Computed values

At the HSE06 + SOC level, orthorhombic Sr3InP3 (Pnma) shows a thermopower S (undoped, a direction, 900 K) of -516 uV/K, a Seebeck coefficient S_b of the undoped material at 900 K of -608 uV/K and a thermopower S (undoped, c direction, 900 K) of 280 uV/K. At the r2SCAN level, monoclinic Ba2LaTaO6 (C2/m) shows a wavenumber ν̃ of the most intense IR line of 469 cm⁻¹, a highest infrared intensity among the vibrational modes of 1572 km/mol, a total infrared absorption intensity of 12159 km/mol and a largest ω_LO among the polar modes of 660 cm⁻¹. According to r2SCAN + SOC, holes in the valence band of tetragonal Ga2MoO6 (P4_2/mnm) (remark: The undoped crystal's own electrons and holes change the coefficient by 10 μV/K or more up to 10¹⁸ per cm³ at 900 K, and the second set's often at heavier doping and lower temperature too. Those values hang on the gap, and on giving electrons and holes the same relaxation time. r2SCAN usually makes a gap too narrow. HSE06 gives these bands a gap of 2.00 eV) has a thermopower at 300 K for a doping level of 1e+18 cm⁻³ of 566 uV/K, a thermopower at 300 K for a doping level of 1e+19 cm⁻³ of 368 uV/K, a thermopower at 300 K for a doping level of 1e+20 cm⁻³ of 182 uV/K and a thermopower at 300 K for a doping level of 1e+21 cm⁻³ of 48 uV/K. At the r2SCAN level, Ti2CN (P4/mmm) shows a high-frequency edge of the phonon DOS of 735 cm⁻¹, a phonon band center of 424 cm⁻¹, a Debye temperature from the first moment of the phonon density of states of 813 K, a largest phonon band gap of 54 cm⁻¹, a zero-point energy correction of 78.8 meV/atom and a specific heat at constant volume at 298 K of 0.578 J g⁻¹ K⁻¹. At the r2SCAN and r2SCAN+rVV10 level, monoclinic Ti2TeS6 (C2/m) shows a static relative permittivity of 85.2. According to HSE06 + SOC, conduction electrons in trigonal Sc2AlF9 (P-3m1) has a thermopower at 900 K for a doping level of 1e+18 cm⁻³ of -899 uV/K, a thermopower at 900 K for a doping level of 1e+19 cm⁻³ of -701 uV/K, a thermopower at 900 K for a doping level of 1e+20 cm⁻³ of -502 uV/K and a thermopower at 900 K for a doping level of 1e+21 cm⁻³ of -303 uV/K. According to r2SCAN, orthorhombic La2WN4 (Fddd) has a convex hull distance ΔE_hull of 0.0 meV/atom, a cohesive energy per atom of 6.41 eV per atom, a calculated density of 7.20 g/cm^3 and a formation energy E_f calculated with spin–orbit coupling (SOC) of -1.402 eV per atom. According to r2SCAN, cubic HgZn3S4 (P-43m) has a maximum squared thickness-shear coupling factor of 2.3 %, a maximum e_31,f of 0.30 C m⁻² and a maximum harvesting FOM (e_31,f)²/(ε_0ε_r) of 0.95 GPa.